Relaxed structures from a DFT study of one In atom on free-standing pristine graphene, at 2% biaxial tension

They can include metastable forms and reference structures, such as a clean host or a free molecule. Learned potentials proposed many of the starting structures, and made any amorphous part.

A slab (C72In), relaxed in r2SCAN+rVV10:
73
Lattice="15.0231 0 0 -7.5115 13.0104 0 0 0 14" pbc="T T F"
C 1.266 0.711 5.811
C 3.766 0.709 5.811
C 6.266 0.709 5.809
C 8.767 0.71 5.807
C 11.267 0.715 5.803
C 13.789 0.715 5.805
C 0.017 1.438 5.81
C 2.515 1.433 5.812
C 5.016 1.433 5.81
C 7.517 1.433 5.808
C 10.014 1.438 5.806
C 12.527 1.443 5.803
C 0.012 2.882 5.808
C 2.514 2.879 5.811
C 5.016 2.878 5.81
C 7.519 2.879 5.807
C 10.021 2.882 5.805
C 12.528 2.889 5.806
C -1.242 3.606 5.806
C 1.262 3.603 5.81
C 3.764 3.601 5.811
C 6.267 3.601 5.809
C 8.769 3.603 5.806
C 11.274 3.606 5.805
C -1.243 5.049 5.806
C 1.261 5.048 5.809
C 3.764 5.046 5.811
C 6.268 5.046 5.809
C 8.771 5.048 5.806
C 11.275 5.049 5.805
C -2.496 5.771 5.806
C 0.009 5.77 5.808
C 2.512 5.769 5.81
C 5.016 5.769 5.811
C 7.519 5.769 5.808
C 10.022 5.77 5.806
C -2.495 7.215 5.807
C 0.008 7.215 5.808
C 2.511 7.213 5.81
C 5.016 7.213 5.812
C 7.521 7.213 5.81
C 10.024 7.215 5.808
C -3.748 7.938 5.808
C -1.244 7.937 5.808
C 1.259 7.936 5.809
C 3.763 7.935 5.811
C 6.268 7.935 5.812
C 8.772 7.936 5.81
C -3.747 9.383 5.81
C -1.244 9.382 5.809
C 1.258 9.381 5.81
C 3.762 9.378 5.811
C 6.27 9.378 5.812
C 8.774 9.381 5.812
C -4.998 10.105 5.812
C -2.496 10.106 5.81
C 0.006 10.105 5.809
C 2.508 10.102 5.81
C 5.016 10.095 5.811
C 7.523 10.102 5.812
C 2.503 11.546 5.809
C 5.016 11.541 5.806
C 7.529 11.546 5.812
C -4.996 11.55 5.813
C -2.495 11.551 5.811
C 0.005 11.55 5.809
C -6.246 12.274 5.812
C -3.746 12.275 5.812
C -1.246 12.275 5.81
C 1.255 12.273 5.808
C 3.755 12.269 5.804
C 6.276 12.269 5.806
In 5.008 12.992 8.197

A slab (C72In), relaxed in r2SCAN+rVV10:
73
Lattice="15.0231 0 0 -7.5115 13.0104 0 0 0 14" pbc="T T F"
C 1.26 0.748 5.811
C 3.76 0.744 5.811
C 6.26 0.742 5.804
C 8.761 0.742 5.801
C 11.261 0.743 5.806
C 13.761 0.747 5.809
C -0.002 1.476 5.81
C 2.512 1.471 5.814
C 5.009 1.466 5.808
C 7.51 1.466 5.801
C 10.011 1.466 5.802
C 12.508 1.471 5.81
C -0.001 2.922 5.814
C 2.506 2.915 5.814
C 5.008 2.912 5.807
C 7.511 2.911 5.8
C 10.013 2.912 5.801
C 12.515 2.915 5.808
C -1.255 3.639 5.811
C 1.252 3.639 5.814
C 3.756 3.636 5.81
C 6.258 3.634 5.802
C 8.761 3.634 5.799
C 11.263 3.636 5.803
C -1.254 5.082 5.807
C 1.251 5.082 5.811
C 3.755 5.081 5.807
C 6.259 5.079 5.8
C 8.762 5.079 5.797
C 11.266 5.081 5.8
C -2.507 5.803 5.802
C -0.002 5.804 5.808
C 2.503 5.803 5.808
C 5.006 5.802 5.803
C 7.51 5.801 5.798
C 10.013 5.802 5.797
C -2.505 7.248 5.8
C -0.001 7.248 5.803
C 2.502 7.248 5.804
C 5.005 7.246 5.801
C 7.51 7.246 5.798
C 10.015 7.246 5.797
C -3.757 7.969 5.799
C -1.254 7.97 5.801
C 1.25 7.97 5.802
C 3.754 7.969 5.802
C 6.257 7.967 5.801
C 8.762 7.968 5.799
C -3.755 9.414 5.802
C -1.252 9.416 5.8
C 1.25 9.416 5.8
C 3.752 9.414 5.802
C 6.256 9.411 5.803
C 8.764 9.411 5.803
C -5.006 10.135 5.805
C -2.504 10.138 5.802
C -0.002 10.139 5.8
C 2.501 10.138 5.801
C 5.003 10.134 5.804
C 7.51 10.128 5.806
C -5 11.579 5.81
C -2.502 11.584 5.804
C -0.001 11.584 5.8
C 2.5 11.583 5.802
C 4.998 11.579 5.807
C 7.51 11.574 5.807
C -6.253 12.302 5.809
C -3.752 12.306 5.809
C -1.252 12.308 5.802
C 1.249 12.307 5.8
C 3.749 12.306 5.805
C 6.249 12.302 5.807
In 0.005 0.038 8.203

A slab (C72), relaxed in r2SCAN+rVV10:
72
Lattice="15.0231 0 0 -7.5115 13.0104 0 0 0 14" pbc="T T F"
C 1.25 0.723 6.986
C 3.754 0.723 6.987
C 6.258 0.723 6.987
C 8.762 0.723 6.987
C 11.267 0.723 6.986
C 13.77 0.723 6.987
C -0.001 1.446 6.988
C 2.502 1.445 6.985
C 5.006 1.446 6.986
C 7.51 1.446 6.989
C 10.014 1.446 6.99
C 12.518 1.445 6.99
C -0.001 2.891 6.993
C 2.502 2.891 6.986
C 5.006 2.891 6.987
C 7.51 2.891 6.994
C 10.014 2.891 7
C 12.518 2.891 7
C -1.253 3.614 7.001
C 1.251 3.614 6.991
C 3.754 3.614 6.987
C 6.258 3.614 6.993
C 8.762 3.614 7.002
C 11.266 3.614 7.006
C -1.253 5.059 7.009
C 1.251 5.059 6.995
C 3.754 5.059 6.989
C 6.258 5.06 6.996
C 8.762 5.06 7.01
C 11.266 5.059 7.016
C -2.505 5.782 7.017
C -0.001 5.782 7.004
C 2.502 5.782 6.991
C 5.006 5.782 6.992
C 7.51 5.783 7.005
C 10.014 5.782 7.017
C -2.505 7.228 7.019
C -0.001 7.228 7.006
C 2.503 7.228 6.991
C 5.006 7.228 6.991
C 7.51 7.228 7.004
C 10.014 7.228 7.018
C -3.757 7.951 7.019
C -1.253 7.951 7.012
C 1.251 7.951 6.996
C 3.755 7.951 6.987
C 6.258 7.951 6.995
C 8.762 7.951 7.01
C -3.757 9.396 7.012
C -1.253 9.396 7.006
C 1.251 9.396 6.992
C 3.755 9.396 6.983
C 6.258 9.397 6.99
C 8.762 9.397 7.004
C -5.009 10.119 7.005
C -2.505 10.119 7.006
C -0.001 10.119 6.996
C 2.503 10.119 6.984
C 5.007 10.119 6.983
C 7.51 10.12 6.993
C -5.009 11.565 6.996
C -2.505 11.565 6.996
C -0.001 11.565 6.99
C 2.503 11.565 6.982
C 5.007 11.565 6.981
C 7.51 11.565 6.989
C -6.261 12.288 6.99
C -3.758 12.288 6.993
C -1.254 12.287 6.991
C 1.251 12.287 6.984
C 3.755 12.287 6.981
C 6.259 12.288 6.984
